Computed values

gaseous LaMe2 (name: dimethyllanthanum) was studied in ωB97M-V//ωB97X-D3(BJ), where its change in the cation's energy on relaxing from the neutral's geometry equals -0.14 eV and its change in the anion's energy on relaxing from the neutral's geometry equals 0.00 eV.

Within rev-vdW-DF2, solid Ti(C14H19)Cl3 (C14H19 has SMILES CC1=C(C)C(C)c2c1c(C)[c-](C)c2C) (molecular crystal, P212121, Z = 4 (primitive cell)) is found to have a density of 1.490 g/cm³, a shortest lattice constant of 7.429 Å, a middle lattice constant of 12.317 Å and a longest lattice constant of 16.641 Å.

Within ωB97M-V//ωB97X-D3(BJ), gaseous SiF3O⁺ (cation of: trifluorosiloxy radical) is found to have a ground-state spin multiplicity of 3.

the gas-phase reaction GeI4 → GeI3 + I was studied in a collision-limit estimate on r²SCAN-D4//PBE0-D3(BJ) (remark: not checked against measurements), where its log10 of an upper bound on the high-pressure rate constant in s⁻¹ (200 °C) equals -4.6, its log10 of an upper bound on the high-pressure rate constant in s⁻¹ (300 °C) equals -0.7 and its log10 of an upper bound on the high-pressure rate constant in s⁻¹ (400 °C) equals 2.1.

Within transition-state theory with Eckart tunneling on ωB97M-V//ωB97X-D3(BJ), the gas-phase insertion Si(CH3)3(N(CH3)2) + SiCl2 → CH3N(CH3)Si(CH3)2SiCl2CH3 (remark: this method missed its lab check on rates; may be far slower at low pressure) is found to have a log10 of the rate constant in cm³ molecule⁻¹ s⁻¹ (100 °C, high-pressure limit) of -29.5, a log10 of the rate constant in cm³ molecule⁻¹ s⁻¹ (200 °C, high-pressure limit) of -26.7, a log10 of the rate constant in cm³ molecule⁻¹ s⁻¹ (300 °C, high-pressure limit) of -24.9 and a log10 of the rate constant in cm³ molecule⁻¹ s⁻¹ (400 °C, high-pressure limit) of -23.6.

Within LAK on r²SCAN geometries, an O atom (bonded to 1 Ga and 3 Zn; 3.57 Å from the defect) at interstitial H (charge -1; as H on metal; nearest metals Zn at 1.6 Å, Zn at 1.9 Å, Zn at 2.6 Å, Zn at 2.8 Å and Zn at 2.9 Å) in amorphous In-Ga-Zn oxide (In:Ga:Zn = 1:1:4) (remark: such values missed their lab check; a learned potential made the glass; usually not the lowest form at this charge; includes a lasting rearrangement of the glass; the sign means little, as η is near 1) is found to have a quadrupole coupling C_Q of ¹⁷O of -1.76 MHz.

Within RPBE + a Boltzmann size-effect model, TiAl3-type TaPd₃ (orientation-averaged, single crystal, diffuse surface scattering (p = 0)) (remark: not checked against measurements; its bulk resistivity comes from a calculation that missed its lab check) is found to have a thin-film resistivity at 295 K (5 nm thick) of 26.0 μΩ cm, a thin-film resistivity at 295 K (10 nm thick) of 18.9 μΩ cm, a thin-film resistivity at 295 K (20 nm thick) of 14.9 μΩ cm and a thin-film resistivity at 295 K (50 nm thick) of 12.5 μΩ cm.

Within RPBE ΔSCF on r²SCAN+rVV10 geometries, an O atom (bonded to 2 Si and Ti of the surface) of reacted O3 (split into 3 × O (on Si and Ti)) on clean C54 TiSi₂(001) surface (surface coverage 0.64 nm⁻²) (remark: not checked against measurements; the thin slab distorts; the surface is metastable, as it has a lower form; other products may be lower) is found to have a core-level O 1s binding-energy shift (relative to O bonded to O in gaseous O3, after adding the adsorbate-free surface's work function) of -6.36 eV.